DFT results

F_O in a-InGaZnO4 (cooling rate 270 K/ps), E_F = E_CBM, μ referenced to ½F2 and ½O2 / HISS (remark: a learned potential made the glass; not checked against measurements; some of its traps are shallow in r2SCAN, and may ionise in a larger cell) / σ of the defect formation energy E^f over all sampled sites for q = -1: 0.59 eV
one H atom captured in an O vacancy in a-InAlZnO_x (In:Al:Zn = 3:1:2), E_F = E_CBM, μ referenced to ½O2 and ½H2 / HISS (remark: a learned potential made the glass; not checked against measurements; some of its traps are shallow in r2SCAN, and may ionise in a larger cell; at some sites another trap is over 1 eV lower) / σ of the defect formation energy E^f over all sampled sites for q = -1: 0.74 eV
Cl_i defect in amorphous Ga-Zn oxide, cation ratio Ga:Zn = 1:1, E_F = E_CBM, μ = ½E(Cl2) / DD-PBE0 (remark: a learned potential made the glass; not checked against measurements) / σ of the defect formation energy E^f over all sampled sites for q = -1: 0.54 eV
nitrogen substituting for oxygen in amorphous gallium zinc oxide with Ga:Zn = 1:2, E_F = E_CBM, μ referenced to ½N2 and ½O2 / HSE06 hybrid DFT (remark: a learned potential made the glass; not checked against measurements, and a related check on crystals missed; a single hole may be bound too weakly) / σ of the defect formation energy E^f over all sampled sites for q = 0: 0.21 eV
V_O+H complex in a-SnZnO with Sn:Zn = 2:1, E_F = E_CBM, μ referenced to ½O2 and ½H2 / r2SCAN meta-GGA (remark: a learned potential made the glass; not checked against measurements; some of its traps are shallow in r2SCAN, and may ionise in a larger cell; at some sites another trap is over 1 eV lower) / σ of the defect formation energy E^f over all sampled sites for q = -1: 0.81 eV
missing oxygen atom in amorphous In-Mg oxide with an In-to-Mg atomic ratio of 5:1, E_F = E_CBM, μ = ½E(O2) / DD-PBE0 (remark: a learned potential made the glass; not checked against measurements) / σ of the defect formation energy E^f over all sampled sites for q = +2: 0.75 eV
H_i defect in amorphous Ga-Sn oxide, cation ratio Ga:Sn = 1:1, E_F = E_CBM, μ = ½E(H2) / HSE06 hybrid DFT (remark: a learned potential made the glass; not checked against measurements) / σ of the defect formation energy E^f over all sampled sites for q = +1: 0.18 eV / site-to-site spread (1σ) in the formation energy of the -1 state with only the hydride counted for the -1 state: 0.35 eV
interstitial H in amorphous In-Al oxide (In:Al = 2:1), Fermi level at the conduction band minimum, against ½H2 / HSE06 (relaxed in HSE06) (remark: a learned potential made the glass; not checked against measurements; some of its traps are shallow in r2SCAN, and may ionise in a larger cell) / σ of the defect formation energy E^f over all sampled sites for q = -1: 0.41 eV
H_i defect in amorphous In-Sn oxide, cation ratio In:Sn = 9:1, E_F = E_CBM, μ = ½E(H2) / HSE06 (relaxed in HSE06) (remark: a learned potential made the glass; not checked against measurements) / σ of the defect formation energy E^f over all sampled sites for q = +1: 0.17 eV / site-to-site spread (1σ) in the formation energy of the -1 state with only the hydride counted for the -1 state: 0.29 eV
H_i in a-Ga-Sn-Zn-O (Ga:Sn:Zn = 1:2:4), E_F = E_CBM, μ = ½E(H2) / DD-PBE0 (remark: a learned potential made the glass; not checked against measurements) / σ of the defect formation energy E^f over all sampled sites for q = +1: 0.21 eV / σ of the defect formation energy E^f over all sampled sites for q = -1: 0.38 eV / site-to-site spread (1σ) in the formation energy of the -1 state with only the hydride counted for the -1 state: 0.32 eV
chlorine substituting for oxygen in amorphous gallium zinc oxide with Ga:Zn = 5:1, E_F = E_CBM, μ referenced to ½Cl2 and ½O2 / r2SCAN meta-GGA (remark: a learned potential made the glass; not checked against measurements) / σ of the defect formation energy E^f over all sampled sites for q = +1: 0.55 eV / σ of the defect formation energy E^f over all sampled sites for q = -1: 0.81 eV
V_O+H complex in a-InGeO with In:Ge = 5:1, E_F = E_CBM, μ referenced to ½O2 and ½H2 / r2SCAN meta-GGA (remark: a learned potential made the glass; not checked against measurements) / σ of the defect formation energy E^f over all sampled sites for q = +1: 0.22 eV
one Cl atom replacing one O atom in amorphous In-Ga-Zn oxide (In:Ga:Zn atomic ratio 3:1:1), E_F = E_CBM, μ referenced to ½Cl2 and ½O2 / DD-PBE0 (remark: a learned potential made the glass; not checked against measurements; some sites trap no further electrons) / σ of the defect formation energy E^f over all sampled sites for q = +1: 0.72 eV
O-vacancy–H complex, i.e. one H sitting in V_O, in a-In2O3 (150 atoms per supercell), E_F = E_CBM, μ referenced to ½O2 and ½H2 / HSE06 (relaxed in HSE06) (remark: a learned potential made the glass; not checked against measurements; some of its traps are shallow in r2SCAN, and may ionise in a larger cell) / σ of the defect formation energy E^f over all sampled sites for q = -1: 0.91 eV
an O vacancy in amorphous In-La oxide (In:La = 5:1), Fermi level at the conduction band minimum, against ½O2 / HSE06 (relaxed in HSE06) (remark: a learned potential made the glass; not checked against measurements; some of its traps are shallow in r2SCAN, and may ionise in a larger cell; at some sites another trap is over 1 eV lower) / σ of the defect formation energy E^f over all sampled sites for q = 0: 0.79 eV
H_i defect in amorphous Sn-Zn oxide, cation ratio Sn:Zn = 1:1, E_F = E_CBM, μ = ½E(H2) / HISS (remark: a learned potential made the glass; not checked against measurements; some of its traps are shallow in r2SCAN, and may ionise in a larger cell) / σ of the defect formation energy E^f over all sampled sites for q = -1: 0.55 eV